Simulation summary

Task: estimate the PET-OMat-S (machine-learned potential) result for ZrRu3Si2 (P6/mmm).
Answer: E_form -0.5 eV per atom

Task: estimate the DFT (LDA) result for Ga₂Al₄P₃As₃ (No. 115).
Answer: E_form -0.5 eV per atom

Task: estimate the DFT-r2SCAN result for In₂Al₂NSb₃ (No. 25).
Answer: E_form -0.1 eV per atom

Task: estimate the DFT-HSE06 result for CdRh₂Al (No. 225).
Answer: E_form -0.7 eV per atom

Q: What does r²SCAN-L give for HfPdCoSi₂ (No. 119)?
A: The E_form is -0.6 eV per atom.

Q: What does DFT-PBEsol give for Al₃PAsSb (No. 156)?
A: The E_form is -0.3 eV per atom.

Task: estimate the r²SCAN+SOC result for Li₃Ag₂HgAt₆ (No. 157) (remark: doubtful: it includes the strain energy of another functional's geometry).
Answer: E_form -0.5 eV per atom

Q: What does MS-PBEl give for ordered SrS₀.₂₅Se₀.₇₅ (No. 123)?
A: The E_form is -2.2 eV per atom.

Task: estimate the MACE-MPA-0 (machine-learned potential) result for H₄SnNBr₃ (No. 146).
Answer: E_form -0.8 eV per atom

Task: estimate the MACE-MPA-0 (machine-learned potential) result for Mg₂La₃ScZr₂O₂ (No. 69).
Answer: E_form -1.1 eV per atom

Task: estimate the RPA@r²SCAN result for Ti3MoRu2 (P4/mmm).
Answer: E_form -0.5 eV per atom

Q: What does DFT-PBEsol give for Sc4N2SbTe (P-6m2)?
A: The E_form is -1.4 eV per atom.

Q: What does PET-OMat-S (machine-learned potential) give for ordered Ga₂Te₁.₅S₀.₅Se (No. 8)?
A: The E_form is -0.4 eV per atom.

Task: estimate the DFT (LDA) result for Zr₂CP (No. 166).
Answer: E_form -1.2 eV per atom

Q: What does DFT-PBEsol give for ordered AgI₀.₂₅Cl₀.₇₅ (No. 221)?
A: The E_form is -0.4 eV per atom.

Q: What does DFT (LDA) give for InPt₂Te₃ (No. 164) (remark: doubtful: it includes the strain energy of another functional's geometry)?
A: The E_form is -0.2 eV per atom.

Task: estimate the DFT-PBEsol result for W₃TiC₄ (No. 25).
Answer: E_form -0.2 eV per atom

Task: estimate the DFT-r2SCAN result for Ba2Ga2TaNbO10 (P-1).
Answer: E_form -2.9 eV per atom

Task: estimate the PET-MAD-S 1.6 (machine-learned potential) result for Hf3Cu2Ag (Cmm2).
Answer: E_form -0.1 eV per atom

Q: What does BLYP give for HfPt₂Ga (No. 194)?
A: The E_form is -0.9 eV per atom.

Q: What does DFT-r2SCAN give for HfTiW (No. 74)?
A: The E_form is 0.0 eV per atom.

Q: What does DFT-r2SCAN give for ordered Na₀.₅Li₁.₅SnO₃ (No. 1)?
A: The E_form is -1.9 eV per atom.

Task: estimate the PET-OMAD-S (machine-learned potential) result for ordered GaP₀.₈Sb₀.₂ (No. 44).
Answer: E_form -0.3 eV per atom

Q: What does DFT-HSE06 give for ordered GaP₀.₂As₀.₂Sb₀.₆ (No. 160)?
A: The E_form is -0.3 eV per atom.